GGA-PBEsol gives FeAlGe (P42/mmc) a bulk modulus of 148 GPa.
r²SCAN predicts that U2Rh2In (P4/mbm) has a density of states within about 0.4 eV of the Fermi level of 1.252 states/eV per atom, a spin polarisation near the Fermi level of 50.63 % and a largest spin moment on one atom of 1.968 μB.
N12 predicts that zeta-V₄C₃(112̄0) (thickness t = 5.8 Å) has a theoretical band gap of 0.0 eV.
WC gives monoclinic GaInAg₂GeO₆ (C2) a hole mass (harmonic mean over directions) of 1.655 m_e and an energy of mixing from Ag2In2GeO6 and Ag2Ga2GeO6 in the C2/m structure of 12.98 meV/atom.
GGA-PBEsol gives tetragonal Al₃Zr₅(101) (I4/mcm) (thickness t = 4.8 Å) a density of states within about 0.2 eV of the Fermi level of 1.179 states/eV per atom.
r²SCAN predicts that a neutral Se-on-Bi antisite in Cu2BiInSe4 (I-42m) (32-atom cell) has a theoretical widest gap near the Fermi level of 0.622 eV and a theoretical gap between filled and empty levels of 0.000 eV.
DFT-LDA gives a neutral Te-on-S antisite (site 2 of 2) in Mo4S2Se3Te3 (P1) (24-atom cell, from the pure elements) (remark: doubtful: it includes the strain energy of another functional's geometry) a defect formation energy of 1.2 eV.
GGA-PBEsol gives rhombohedral ordered In₀.₂₅Al₀.₇₅Sb(112̄0) (R3m) (thickness t = 11.1 Å) a surface energy of 0.6 J/m².
r²SCAN gives tetragonal Al₄Ru₅Cr(110) (P4/mmm) (thickness t = 8.4 Å) a surface energy of 2.5 J/m².
GGA-PBEsol predicts that hexagonal InPt₂Gd(101̄0) (P6₃/mmc) (thickness t = 11.8 Å) has a work function of 3.8 eV.
r²SCAN gives BaSrCrO4 (P21/m) an energy of formation of -2.8 eV per atom.
PBEsol+DMFT predicts that a freestanding sheet of monoclinic SnVHf₂Se₈ (P2/m) (1 monolayer) (remark: not the ground state; doubtful: the cells may differ in a second way, such as a distortion that only some of them made, so their differences needn't come from the stated change) has a theoretical band gap of 0.0 eV.
PET-OMAD-S (machine-learned potential) gives tetragonal Ag₂MgSiTe₄(100) (I4̄2m) (thickness t = 9.4 Å) (remark: doubtful: the cells may differ in a second way, such as a distortion that only some of them made, so their differences needn't come from the stated change) a surface energy of 0.5 J/m².
GGA-PBEsol gives the point defect V_Mg× (next to 4 S) in monoclinic ordered Mg₀.₅Cd₀.₅S₀.₇₅Se₀.₂₅ (Cm) (periodic cell with 32 atoms) (remark: doubtful: the moment doesn't fit the electron count, so bands are partly filled on this k-mesh) a net spin moment of the cell of 1.036 μB and a largest spin moment on one atom of 0.241 μB.
GGA-PBEsol predicts that the (100) surface of FeNi4 (C2/m) (7.1 Å film) has a surface energy of 2.7 J/m².
GGA-PBEsol predicts that the (110) surface of Li2CaGe (Fm-3m) (11.6 Å film) has a density of states within about 0.2 eV of the Fermi level of 0.254 states/eV per atom.
PET-OMat-S (machine-learned potential) gives tetragonal Al₅Ni₂Ti (I4/mmm) a volume of 14 Å³ per atom.
r²SCAN gives Na substituting for Zr in ZrAgZn2 (P4/mmm) (1 in 8) (remark: doubtful: the average over energy may be far from the value at the Fermi level itself, and can even change the other way) a density of states within about 0.4 eV of the Fermi level of 0.487 states/eV per atom.
r²SCAN gives tetragonal NiMg₅(101) (P4/mmm) (thickness t = 9.0 Å) a work function of 3.4 eV.
r2SCAN+rVV10+SOC gives the point defect Co_Pt (4-fold site) in tetragonal ZnPt₃Sr₂Ge₄ (P4̄m2) (16.7% Co doping) a density of states within about 0.4 eV of the Fermi level of 0.476 states/eV per atom.
r2SCAN+rVV10 predicts that TaW3S7Te (P1) (remark: doubtful) has a density of states within about 0.4 eV of the Fermi level of 0.257 states/eV per atom.
rVV10+SOC predicts that rhombohedral GeTiTe₃ (R3̄) has a density of states within about 0.2 eV of the Fermi level of 0.668 states/eV per atom, a largest spin moment on one atom of 0.191 μB and a largest orbital moment on one atom, in size of 0.009 μB.
HSE predicts that tetragonal Hf₅Te₄(101) (I4/m) (thickness t = 7.0 Å) (remark: doubtful: it includes the strain energy of another functional's geometry) has a surface energy of 1.1 J/m².
optB88-vdW predicts that the point defect S_Zr× in trigonal NbZr₂Hf₂S₁₀ (P3̄m1) (periodic cell with 45 atoms) has a density of states within about 0.4 eV of the Fermi level of 0.195 states/eV per atom.